Calculated properties

| crystal | space group | method | remark | E_form [eV/atom] |
|---|---|---|---|---|
| Ni4In3Al3 | P2/m | GGA-PBEsol | doubtful: it includes the strain energy of another functional's geometry | -0.38 |